## Co3Ni9Ti4 [No. 194]
DFT-r2SCAN results
magnetic moment per atom: 0.19 μ_B/atom